First-principles data

Compound, System, Method, Remark, Change in surface dipole moment per simulation cell upon adsorption (positive when its positive end faces outward) [e Å], Zero-point energy correction to the adsorption energy [eV], "Harmonic entropy change of adsorption, ΔS_ads(250 °C, 1 bar) [J/(mol K)]"
"SiOCH, modeled as methylated amorphous SiO₂ with 2.8 Si-CH₃ and 1.4 OH per nm²", "H2 adsorbed on a full inhibitor layer of CF3COOH (bound by CF3COOH + OH* → C2O2F3* + H2O; 0.7 per nm²), 1.45 nm² periodic slab model", r2SCAN+rVV10, one patch of a glass that a learned potential made; the slab may have a lower form, 0.00, 0.04, -58